Crystal & Method & Remark & Result \\
\hline
1L-SrFI/1L-ZrNBr & r²SCAN+rVV10 & - & interlayer binding energy 10.5 meV/Å^2; interlayer distance 3.68 Å; interface dipole barrier 0.0115 eV \\
1L-Mo$_{x}$W$_{1-x}$S$_{2}$ (x = 0.5)/1L-HfS$_{2}$ & r²SCAN+rVV10 & - & interlayer binding energy 15.9 meV/Å^2; interlayer distance 3.37 Å; interface dipole barrier -0.0288 eV \\
1L-WS$_{2}$/1L-PdSe$_{2}$ & r²SCAN+rVV10 & - & interlayer binding energy 15.6 meV/Å^2; interlayer distance 3.33 Å; interface dipole barrier 0.0280 eV \\
1L-YOI/1L-MoSeTe & r²SCAN+rVV10 & - & interlayer binding energy 13.2 meV/Å^2; interlayer distance 3.91 Å; interface dipole barrier -0.0776 eV \\
1L-MoTeSe/1L-Mo$_{x}$W$_{1-x}$Te$_{2}$ (x = 0.25) & r²SCAN+rVV10 & - & interlayer binding energy 17.5 meV/Å^2; interlayer distance 3.67 Å; interface dipole barrier 0.124 eV \\
1L-WSeTe/1L-PbI$_{2}$ & r²SCAN+rVV10 & - & interlayer binding energy 11.9 meV/Å^2; interlayer distance 3.85 Å; interface dipole barrier 0.0172 eV \\
1L-CdCl$_{2}$/1L-MoS$_{2}$ & r²SCAN+rVV10 & - & interlayer binding energy 12.6 meV/Å^2; interlayer distance 3.36 Å; interface dipole barrier -0.0670 eV \\
Mo0.5W0.5Te2 on HfNBr & r²SCAN+rVV10 & - & interlayer binding energy 15.2 meV/Å^2; interlayer distance 3.68 Å; interface dipole barrier 0.108 eV \\
Mo0.5W0.5Se2 on HfSSe & r²SCAN+rVV10 & - & interlayer binding energy 15.7 meV/Å^2; interlayer distance 3.52 Å; interface dipole barrier -0.0546 eV \\
1L-PtTeS/1L-SnSb$_{2}$Te$_{4}$ & r²SCAN+rVV10 & unreliable, as it has next to no gap & interlayer binding energy 17.0 meV/Å^2; interlayer distance 3.27 Å; interface dipole barrier 0.699 eV \\
1L-MoSeTe/1L-In2Se3-tet & r²SCAN+rVV10 & - & interlayer binding energy 14.3 meV/Å^2; interlayer distance 3.75 Å; interface dipole barrier -0.0426 eV \\
1L-MoSi$_{2}$N$_{4}$/1L-Mo$_{x}$W$_{1-x}$S$_{2}$ (x = 0.75) & r²SCAN+rVV10 & - & interlayer binding energy 20.2 meV/Å^2; interlayer distance 3.35 Å; interface dipole barrier -0.120 eV \\
1L-PbI$_{2}$/1L-PtO$_{2}$ & r²SCAN+rVV10 & - & interlayer binding energy 11.5 meV/Å^2; interlayer distance 3.17 Å; interface dipole barrier -0.151 eV \\
1L-BiTeCl/1L-SnS$_{2}$ & r²SCAN+rVV10 & - & interlayer binding energy 10.1 meV/Å^2; interlayer distance 3.32 Å; interface dipole barrier -0.0153 eV \\
1L-GeS/1L-HfNBr & r²SCAN+rVV10 & - & interlayer binding energy 15.1 meV/Å^2; interlayer distance 3.38 Å; interface dipole barrier 0.132 eV \\
1L-Bi$_{2}$Se$_{3}$/1L-MoTe$_{2}$ & r²SCAN+rVV10 & unreliable, as it has next to no gap & interlayer binding energy 15.6 meV/Å^2; interlayer distance 3.59 Å; interface dipole barrier 0.149 eV \\
1L-InSe/1L-Cu$_{2}$WS$_{4}$ & r²SCAN+rVV10 & - & interlayer binding energy 11.5 meV/Å^2; interlayer distance 3.30 Å; interface dipole barrier -0.0197 eV \\
1L-PtTeSe/1L-PtSSe & r²SCAN+rVV10 & - & interlayer binding energy 15.3 meV/Å^2; interlayer distance 3.38 Å; interface dipole barrier 0.119 eV \\
1L-WSe$_{2}$/1L-BiTeI & r²SCAN+rVV10 & - & interlayer binding energy 13.4 meV/Å^2; interlayer distance 3.63 Å; interface dipole barrier -0.0139 eV \\
1L-SrFI/1L-CdPSe$_{3}$ & r²SCAN+rVV10 & - & interlayer binding energy 10.0 meV/Å^2; interlayer distance 3.75 Å; interface dipole barrier -0.0266 eV \\
HfSe2 on PtSe2 & r²SCAN+rVV10 & - & interlayer binding energy 14.5 meV/Å^2; interlayer distance 3.43 Å; interface dipole barrier 0.0160 eV \\
1L-InSe/1L-MoTe$_{2}$ & r²SCAN+rVV10 & - & interlayer binding energy 14.1 meV/Å^2; interlayer distance 3.73 Å; interface dipole barrier 0.0853 eV \\
1L-ZrS$_{2}$/1L-PtTeS & r²SCAN+rVV10 & - & interlayer binding energy 14.4 meV/Å^2; interlayer distance 3.22 Å; interface dipole barrier -0.0375 eV \\
CdCl2 on HfSSe & r²SCAN+rVV10 & - & interlayer binding energy 10.9 meV/Å^2; interlayer distance 3.44 Å; interface dipole barrier -0.0603 eV \\
1L-ZrSe$_{3}$/1L-MoSi$_{2}$N$_{4}$ & r²SCAN+rVV10 & - & interlayer binding energy 18.2 meV/Å^2; interlayer distance 3.41 Å; interface dipole barrier 0.0853 eV \\
1L-YOI/1L-TiNBr & r²SCAN+rVV10 & - & interlayer binding energy 10.4 meV/Å^2; interlayer distance 3.67 Å; interface dipole barrier 0.00213 eV \\
1L-Mo$_{x}$W$_{1-x}$S$_{2}$ (x = 0.75)/1L-HfS$_{2}$ & r²SCAN+rVV10 & - & interlayer binding energy 15.9 meV/Å^2; interlayer distance 3.32 Å; interface dipole barrier -0.0271 eV \\
1L-HfSSe/1L-MoSeTe & r²SCAN+rVV10 & unreliable, as it has next to no gap & interlayer binding energy 15.8 meV/Å^2; interlayer distance 3.67 Å; interface dipole barrier 0.156 eV \\
PbI2 on phosphorene & r²SCAN+rVV10 & - & interlayer binding energy 12.3 meV/Å^2; interlayer distance 3.63 Å; interface dipole barrier -0.0854 eV \\
1L-WS$_{2}$/1L-WSSe & r²SCAN+rVV10 & - & interlayer binding energy 18.0 meV/Å^2; interlayer distance 3.54 Å; interface dipole barrier 0.0420 eV \\
1L-CF/1L-Bi$_{2}$Te$_{2}$Se & r²SCAN+rVV10 & - & interlayer binding energy 12.1 meV/Å^2; interlayer distance 3.24 Å \\
1L-PbFI/1L-GaSe & r²SCAN+rVV10 & - & interlayer binding energy 10.6 meV/Å^2; interlayer distance 3.70 Å; interface dipole barrier -0.105 eV \\